First-principles data

* TiTeS (space group P3m1, No. 156): r2SCAN+rVV10 crystal density 4.90 g/cm³, energy above the lowest-energy combination of other phases 16 meV/atom, E_coh 4.69 eV per atom, total density of states (TDOS) at EF 0.33 per eV per atom
* Cr5Ge3 (space group I4/mcm, No. 140): DFT (r2SCAN) crystal density 6.74 g/cm³, energy above the lowest-energy combination of other phases -12 meV/atom, E_coh 3.65 eV per atom, total density of states (TDOS) at EF 0.62 per eV per atom